1. Y6GeAs5 (C2/m, No. 12): DFT (r2SCAN) plasma frequency 2.81 eV, rms Fermi velocity 4.84 ×10⁵ m/s, resistivity times mean free path 33.3 ×10⁻¹⁶ Ω m², lowest plasma frequency 2.75 eV, highest plasma frequency 2.89 eV, resistivity times mean free path along best axis 31.6 ×10⁻¹⁶ Ω m²
2. Ti8Al4CO3 (P-3m1): DFT (r2SCAN) plasma frequency 2.47 eV, rms Fermi velocity 2.28 ×10⁵ m/s, resistivity times mean free path 20.3 ×10⁻¹⁶ Ω m², lowest plasma frequency 1.19 eV, highest plasma frequency 2.91 eV, resistivity times mean free path along best axis 14.7 ×10⁻¹⁶ Ω m²
3. ScZrPdZn (P4mm, No. 99): DFT (r2SCAN) plasma frequency 3.24 eV, rms Fermi velocity 3.52 ×10⁵ m/s, resistivity times mean free path 17.7 ×10⁻¹⁶ Ω m², lowest plasma frequency 2.77 eV, highest plasma frequency 3.46 eV, resistivity times mean free path along best axis 16.2 ×10⁻¹⁶ Ω m²
4. SrCaZnSi3 (Fmmm, No. 69): DFT (r2SCAN) plasma frequency 3.35 eV, rms Fermi velocity 4.98 ×10⁵ m/s, resistivity times mean free path 23.6 ×10⁻¹⁶ Ω m², lowest plasma frequency 2.19 eV, highest plasma frequency 4.07 eV, resistivity times mean free path along best axis 17.0 ×10⁻¹⁶ Ω m²
5. Y2MgAl2 (Cmmm): DFT (r2SCAN) plasma frequency 3.77 eV, rms Fermi velocity 4.28 ×10⁵ m/s, resistivity times mean free path 16.0 ×10⁻¹⁶ Ω m², lowest plasma frequency 3.40 eV, highest plasma frequency 4.25 eV, resistivity times mean free path along best axis 13.6 ×10⁻¹⁶ Ω m²
6. Sr2NiZn6 (P-3m1): DFT (r2SCAN) plasma frequency 4.46 eV, rms Fermi velocity 5.77 ×10⁵ m/s, resistivity times mean free path 15.2 ×10⁻¹⁶ Ω m², lowest plasma frequency 4.24 eV, highest plasma frequency 4.57 eV, resistivity times mean free path along best axis 14.6 ×10⁻¹⁶ Ω m²
7. NdGa6 (P4/nbm, No. 125): DFT (r2SCAN) plasma frequency 4.08 eV, rms Fermi velocity 10.1 ×10⁵ m/s, resistivity times mean free path 32.3 ×10⁻¹⁶ Ω m², lowest plasma frequency 2.79 eV, highest plasma frequency 4.59 eV, resistivity times mean free path along best axis 26.9 ×10⁻¹⁶ Ω m²
8. SrFeAuP (P4/nmm, No. 129): DFT (r2SCAN) plasma frequency 2.60 eV, rms Fermi velocity 3.94 ×10⁵ m/s, resistivity times mean free path 34.5 ×10⁻¹⁶ Ω m², lowest plasma frequency 1.26 eV, highest plasma frequency 3.06 eV, resistivity times mean free path along best axis 26.0 ×10⁻¹⁶ Ω m²
9. paramontroseite VO2 (Pnma): r2SCAN+U plasma frequency 0.69 eV, rms Fermi velocity 1.97 ×10⁵ m/s, resistivity times mean free path 234 ×10⁻¹⁶ Ω m², lowest plasma frequency 0.32 eV, highest plasma frequency 1.06 eV, resistivity times mean free path along best axis 108 ×10⁻¹⁶ Ω m²
10. Fe2Pt (C2/m): DFT (r2SCAN) plasma frequency 5.52 eV, rms Fermi velocity 4.79 ×10⁵ m/s, resistivity times mean free path 11.1 ×10⁻¹⁶ Ω m², lowest plasma frequency 5.23 eV, highest plasma frequency 5.71 eV, resistivity times mean free path along best axis 9.83 ×10⁻¹⁶ Ω m²
11. MgGa3Al (Cmce, No. 64): DFT (r2SCAN) plasma frequency 5.39 eV, rms Fermi velocity 8.21 ×10⁵ m/s, resistivity times mean free path 14.8 ×10⁻¹⁶ Ω m², lowest plasma frequency 5.34 eV, highest plasma frequency 5.47 eV, resistivity times mean free path along best axis 14.1 ×10⁻¹⁶ Ω m²
12. Au5SiSb (P4/mmm): DFT (r2SCAN) plasma frequency 5.45 eV, rms Fermi velocity 9.44 ×10⁵ m/s, resistivity times mean free path 16.3 ×10⁻¹⁶ Ω m², lowest plasma frequency 3.76 eV, highest plasma frequency 6.12 eV, resistivity times mean free path along best axis 13.3 ×10⁻¹⁶ Ω m²
13. Sc4Mg3Pd (P4/mmm, No. 123): DFT (r2SCAN) plasma frequency 3.36 eV, rms Fermi velocity 3.64 ×10⁵ m/s, resistivity times mean free path 17.3 ×10⁻¹⁶ Ω m², lowest plasma frequency 3.34 eV, highest plasma frequency 3.37 eV, resistivity times mean free path along best axis 17.2 ×10⁻¹⁶ Ω m²
14. ScPd2Si (Cmcm, No. 63): DFT (r2SCAN) plasma frequency 3.87 eV, rms Fermi velocity 4.87 ×10⁵ m/s, resistivity times mean free path 17.9 ×10⁻¹⁶ Ω m², lowest plasma frequency 2.86 eV, highest plasma frequency 5.25 eV, resistivity times mean free path along best axis 10.4 ×10⁻¹⁶ Ω m²
15. CoPdSn4 (R-3m, No. 166): DFT (r2SCAN) plasma frequency 4.80 eV, rms Fermi velocity 7.31 ×10⁵ m/s, resistivity times mean free path 17.2 ×10⁻¹⁶ Ω m², lowest plasma frequency 4.59 eV, highest plasma frequency 4.90 eV, resistivity times mean free path along best axis 16.6 ×10⁻¹⁶ Ω m²
16. Mg4Au (I4/m, No. 87): DFT (r2SCAN) plasma frequency 6.57 eV, rms Fermi velocity 10.2 ×10⁵ m/s, resistivity times mean free path 12.4 ×10⁻¹⁶ Ω m², lowest plasma frequency 6.56 eV, highest plasma frequency 6.61 eV, resistivity times mean free path along best axis 12.3 ×10⁻¹⁶ Ω m²
17. Li3Rh2Al4 (P-3m1, No. 164): DFT (r2SCAN) plasma frequency 6.44 eV, rms Fermi velocity 7.70 ×10⁵ m/s, resistivity times mean free path 9.56 ×10⁻¹⁶ Ω m², lowest plasma frequency 5.60 eV, highest plasma frequency 6.83 eV, resistivity times mean free path along best axis 8.57 ×10⁻¹⁶ Ω m²
18. Ru5CuGa6 (Immm, No. 71): DFT (r2SCAN) plasma frequency 3.99 eV, rms Fermi velocity 4.85 ×10⁵ m/s, resistivity times mean free path 16.7 ×10⁻¹⁶ Ω m², lowest plasma frequency 3.12 eV, highest plasma frequency 4.91 eV, resistivity times mean free path along best axis 12.2 ×10⁻¹⁶ Ω m²
19. Ba2Pd2Au (C2/m, No. 12): DFT (r2SCAN) plasma frequency 2.27 eV, rms Fermi velocity 4.38 ×10⁵ m/s, resistivity times mean free path 44.8 ×10⁻¹⁶ Ω m², lowest plasma frequency 1.72 eV, highest plasma frequency 2.57 eV, resistivity times mean free path along best axis 35.5 ×10⁻¹⁶ Ω m²
20. molybdenum diphosphide (MoP2) (Cmc21, No. 36): DFT (r2SCAN) plasma frequency 2.11 eV, rms Fermi velocity 3.84 ×10⁵ m/s, resistivity times mean free path 48.3 ×10⁻¹⁶ Ω m², lowest plasma frequency 1.83 eV, highest plasma frequency 2.39 eV, resistivity times mean free path along best axis 34.9 ×10⁻¹⁶ Ω m²
21. Ca2Hg (Pnma, No. 62): DFT (r2SCAN) plasma frequency 2.91 eV, rms Fermi velocity 3.53 ×10⁵ m/s, resistivity times mean free path 22.7 ×10⁻¹⁶ Ω m², lowest plasma frequency 2.18 eV, highest plasma frequency 3.90 eV, resistivity times mean free path along best axis 14.2 ×10⁻¹⁶ Ω m²
22. MnNi2Pt8 (C2/m): DFT (r2SCAN) plasma frequency 3.61 eV, rms Fermi velocity 3.04 ×10⁵ m/s, resistivity times mean free path 13.9 ×10⁻¹⁶ Ω m², lowest plasma frequency 3.20 eV, highest plasma frequency 3.85 eV, resistivity times mean free path along best axis 11.5 ×10⁻¹⁶ Ω m²
23. Y2Au3Zn4Ga (P-4m2, No. 115): DFT (r2SCAN) plasma frequency 5.78 eV, rms Fermi velocity 7.47 ×10⁵ m/s, resistivity times mean free path 11.3 ×10⁻¹⁶ Ω m², lowest plasma frequency 4.43 eV, highest plasma frequency 6.35 eV, resistivity times mean free path along best axis 9.45 ×10⁻¹⁶ Ω m²
24. Pd5Ga6 (Immm, No. 71): DFT (r2SCAN) plasma frequency 4.81 eV, rms Fermi velocity 6.28 ×10⁵ m/s, resistivity times mean free path 14.1 ×10⁻¹⁶ Ω m², lowest plasma frequency 4.29 eV, highest plasma frequency 5.21 eV, resistivity times mean free path along best axis 12.7 ×10⁻¹⁶ Ω m²
25. Li7Cu6O12 (P-1, No. 2): DFT (r2SCAN) plasma frequency 0.76 eV, rms Fermi velocity 1.19 ×10⁵ m/s, resistivity times mean free path 115 ×10⁻¹⁶ Ω m², lowest plasma frequency 0.17 eV, highest plasma frequency 0.97 eV, resistivity times mean free path along best axis 73.3 ×10⁻¹⁶ Ω m²
26. RhSb (P63/mmc, No. 194): DFT (r2SCAN) plasma frequency 6.33 eV, rms Fermi velocity 8.29 ×10⁵ m/s, resistivity times mean free path 10.3 ×10⁻¹⁶ Ω m², lowest plasma frequency 5.31 eV, highest plasma frequency 6.79 eV, resistivity times mean free path along best axis 8.96 ×10⁻¹⁶ Ω m²
27. SrSnTe3 (Pnma, No. 62): r2SCAN+rVV10 plasma frequency 2.06 eV, rms Fermi velocity 4.28 ×10⁵ m/s, resistivity times mean free path 52.7 ×10⁻¹⁶ Ω m², lowest plasma frequency 1.20 eV, highest plasma frequency 2.97 eV, resistivity times mean free path along best axis 26.4 ×10⁻¹⁶ Ω m²
28. ordered HfIn0.5Al0.5 (P4/mmm, No. 123): DFT (r2SCAN) plasma frequency 5.26 eV, rms Fermi velocity 5.98 ×10⁵ m/s, resistivity times mean free path 10.9 ×10⁻¹⁶ Ω m², lowest plasma frequency 4.73 eV, highest plasma frequency 5.51 eV, resistivity times mean free path along best axis 10.0 ×10⁻¹⁶ Ω m²
29. Ti3Ir2Ge3 (P-62m, No. 189): DFT (r2SCAN) plasma frequency 3.46 eV, rms Fermi velocity 4.35 ×10⁵ m/s, resistivity times mean free path 20.6 ×10⁻¹⁶ Ω m², lowest plasma frequency 2.36 eV, highest plasma frequency 3.90 eV, resistivity times mean free path along best axis 18.5 ×10⁻¹⁶ Ω m²
30. Ca3Pt4In7 (C2/m, No. 12): DFT (r2SCAN) plasma frequency 3.83 eV, rms Fermi velocity 5.64 ×10⁵ m/s, resistivity times mean free path 20.2 ×10⁻¹⁶ Ω m², lowest plasma frequency 3.11 eV, highest plasma frequency 4.87 eV, resistivity times mean free path along best axis 13.1 ×10⁻¹⁶ Ω m²
31. Sr2Zn4GaAl3 (P-4m2, No. 115): DFT (r2SCAN) plasma frequency 5.83 eV, rms Fermi velocity 8.60 ×10⁵ m/s, resistivity times mean free path 12.9 ×10⁻¹⁶ Ω m², lowest plasma frequency 5.44 eV, highest plasma frequency 6.02 eV, resistivity times mean free path along best axis 11.9 ×10⁻¹⁶ Ω m²
32. La4Mn6O19 (I23, No. 197): r2SCAN+U plasma frequency 0.45 eV, rms Fermi velocity 0.39 ×10⁵ m/s, resistivity times mean free path 105 ×10⁻¹⁶ Ω m², spin polarisation of current 100 %